First-principles data

Compound; System; Theory; Remark; ⁶⁷Zn quadrupole coupling C_Q (eQV_zz/h) [MHz]
InGaZnO4 in a low-density amorphous state at 5.53 g/cm³; Zn atom (bonded to 4 O at 1.88 to 2.13 Å), no defects, quench #2; r²SCAN with semicore states; "such values missed their lab check; a learned potential made the glass"; 29.5